Computed values

Crystal; Space group; Functional; Remark; Energy relative to the composition-weighted average of Pt4Zn3Ga and Pt4In3Ga in their I4/mmm forms [meV per atom]
orthorhombic Pt4ZnIn2Ga; Fmm2; PET-OMAD-S (machine-learned potential); doubtful: the cell and its end members may not have kept one structure; 32.95